Co2 La6 N1 [C2/m] was studied in BEEF-vdW, where its mean density of states in a window of roughly ±0.2 eV centred on E_F equals 1.001 states/eV per atom.
Within LDA, a substitutional Cd impurity at the Ag site in Ag1 Au1 F5 [C2/c] (sublattice concentration 1/4) (remark: doubtful: a missing or small moment may come from starting with too little spin, or none) is found to have a theoretical largest eigenvalue gap in the neighborhood of the Fermi level of 0.985 eV and a theoretical electronic gap between occupied and empty levels of 0.000 eV.
Within r2SCAN, a substitutional P impurity at the S site (site 1 of 3) in a sheet of Ga2 In2 S3 Te3 (sublattice concentration 1/6) is found to have a ΔE_sub of 1.7 eV.
Within r2SCAN, Ni1 O6 Pt1 Sr2(11-20) [R-3] (11.1 Å slab) is found to have an E_surf of 1.2 J/m2.
Mg1 Ni2 Si2(100) [I4/mmm] (9.5 Å slab) was studied in HSE12s (remark: doubtful: it includes the strain energy of another functional's geometry), where its E_surf equals 1.3 J/m2.
A neutral missing N atom in N2 Te1 U2 [P-3m1] (30-atom cell, chemical potentials of the pure elements) was studied in BEEF-vdW (remark: doubtful: it includes the strain energy of another functional's geometry), where its ΔE_f equals 3.4 eV.
Within r2SCAN, C2 Nb1 Ta1(100) [P4/nmm] (9.4 Å slab) is found to have an avg. NN distance r_NN of 2.155 Å, a film thickness (nucleus to nucleus) of 7.923 Å and a shortest interatomic distance of 2.087 Å.
As2 B2 Ga1 In1 P2 [P1] was studied in r2SCANh, where its theoretical band-gap energy equals 0.9 eV.
A (100) film of CaPd2Sn (about 8 Å thick (on the ordered crystal's own axes), with Al for the outermost Sn) was studied in PBEsol, where its E_vac − E_F equals 2.9 eV.
The (100) surface of Ti2Pd2Ag [P4/mbm] (3.7 Å film) was studied in MACE-MPA-0 (machine-learned potential) (remark: doubtful), where its E_surf equals 1.3 J/m2.
Ga1 In1 Sr1 Zn2(100) [I4mm] (8.8 Å slab) was studied in PET-OMat-S (machine-learned potential), where its E_surf equals 0.7 J/m2.
Within TM, TlSe-type InGaTe₂(100) (12.4 Å slab) is found to have a valence band maximum below the vacuum level of 5.0 eV.
Within r2SCAN, S1 Sc1 Se1(001) [C2/m] (10.1 Å slab) is found to have a valence band maximum below the vacuum level of 5.4 eV.
Al8N2P4SbAs [Fmm2] was studied in HSE06 (remark: doubtful: it includes the strain energy of another functional's geometry), where its E_form equals -0.6 eV atom⁻¹.
Within WC, the (100) surface of RhIr2Te6 [C2/m] (10.0 Å film) (remark: doubtful: it includes the strain energy of another functional's geometry) is found to have an E_surf of 0.7 J/m2.
A substitutional Ti impurity at the Mg site in Mg₂GeO₄ (magnesium orthogermanate) [I4₁/amd] (sublattice concentration 1/8) was studied in PBEsol+DMFT, where its maximum long-time d-shell magnetic moment in the paramagnetic phase equals 1.872 Bohr magnetons and its largest equal-time local magnetic moment of any d shell equals 2.047 Bohr magnetons.
Within PBEsol, a substitutional Ta impurity at the Ti site in O4 Sn2 Ti1 [P4₂/mbc] (sublattice concentration 1/4) (remark: doubtful: the cell isn't fully relaxed) is found to have a net spin magnetic moment per cell of 0.444 Bohr magnetons and a max. atomic spin moment m_s of 0.159 Bohr magnetons.
A thin film exposing the (100) face of Ge1 Pt2 Sr1 Zn1 (~9 Å thick, indexed on the ordered crystal's axes, outermost Pt replaced by Ni) was studied in PBEsol, where its avg. NN distance r_NN equals 2.539 Å, its thickness between the outermost atoms equals 6.324 Å and its separation between a replacement atom and the closest atom in the rest of the thin film equals 2.289 Å.
A neutral missing Co atom in Ac2 Co1 Cu1 O6 [C2/m] (40-atom supercell) was studied in r2SCAN, where its mean density of states in a window of roughly ±0.4 eV centred on E_F equals 0.273 states/eV per atom, its degree of spin polarisation around E_F equals -27.98 % and its max. atomic spin moment m_s equals 1.491 Bohr magnetons.
Within HSE06, a neutral Ga-on-In antisite in CdInGaSe2Te2 [C2] (35-atom cell) is found to have an average displacement of first-nearest-neighbor atoms away from the defect site of -0.158 Å and a largest displacement of a host atom of 0.167 Å.
Within BEEF-vdW, a substitutional Bi impurity at the Sn site (4-fold site) in Ca2 Rh4 Sb1 Sn3 [C222] (sublattice concentration 1/9) is found to have a mean density of states in a window of roughly ±0.4 eV centred on E_F of 0.543 states/eV per atom.
Within rVV10, a neutral missing Zr atom (site 4 of 4) in Hf1 Se7 Te3 Zr4 [P3m1] (45-atom supercell) is found to have a mean density of states in a window of roughly ±0.4 eV centred on E_F of 0.398 states/eV per atom.
Within HSE06, Pt3 V2 [I4/mmm] is found to have a theoretical band-gap energy of 0.0 eV.
Cd3 K3 Na3 Pb1 S12 Sn2 [C2] was studied in r2SCAN, where its average bond length from Sn to its 4 closest atoms equals 2.398 Å and its average bond length from Pb to its 4 closest atoms equals 2.491 Å.
Within HSE06, Ni3 Y2(110) [Cmce] (4.4 Å slab) (remark: doubtful: it includes the strain energy of another functional's geometry) is found to have an E_surf of 1.5 J/m2.
The (010) surface of Mg2Rh3Si [Cmmm] (6.3 Å film) was studied in r2SCAN, where its mean density of states in a window of roughly ±0.2 eV centred on E_F equals 0.401 states/eV per atom.
Within HSEsol, Sc substituting for Nb in C15 NbCr2 [Fd-3m] (1 in 8) is found to have a mean density of states in a window of roughly ±0.4 eV centred on E_F of 0.527 states/eV per atom.
A 2D sheet of 1T-titanium(IV) sulfide [P-3m1] (1L) was studied in r2SCAN+D3(BJ), where its valence band maximum below the vacuum level equals 6.1 eV.
Within mBEEF, Pd substituting for Ag (12-fold site) in SrAg5Al7 [Imm2] (20% Pd) is found to have a mean density of states in a window of roughly ±0.4 eV centred on E_F of 0.284 states/eV per atom.
In12 S3 Se1 [R-3m] was studied in PBEsol, where its E_form equals -0.2 eV atom⁻¹.
Within PET-OMat-S+D3(BJ) (machine-learned potential), Bi2 Hf1 Mg1 Ni2 [I-42d] is found to have a lowest optical-branch frequency at the BZ center (negative for an imaginary mode) of 74.38 cm^-1.
Within HSE06, a (100) film of CrB (about 9 Å thick) is found to have an E_vac − E_F of 4.3 eV.